Q: What does HSE06//r2SCAN+rVV10 give for the reaction O(surface) + 2 HF(g) → 2 F(surface) + H2O(g) on rearranged F-containing amorphous Al<sub>2</sub>O<sub>3</sub> after replacement of 5.4 O/nm² with 2 F each (1.11 nm² supercell) (remark: not checked against measurements; a rebuilt layer, which a real surface needn't reach; one patch of a glass that a learned potential made)?
A: The mean reaction energy (from 3.6 per nm² up to this coverage) is -1.57 eV.

Task: estimate the PBEsol on HSE06 geometries result for a Hf<sub>Al</sub>-Zr<sub>Al</sub> pair in w-AlN (charge 0, spin 1, about Cs symmetry, nucleus: N with 3 Al at 1.89 to 1.90 Å, 1 Hf at 2.10 Å and 1 Zr at 2.79 Å, 2.79 Å from the atom with the most spin) (remark: the ground state is unsure).
Answer: isotropic ¹⁴N hyperfine coupling a -0.12 MHz, axial ¹⁴N hyperfine coupling b (A∥ = a + 2b) -0.57 MHz, quadrupole coupling eQVzz/h of ¹⁴N -1.08 MHz and net spin on the atom (in its Voronoi cell) 0.082 electrons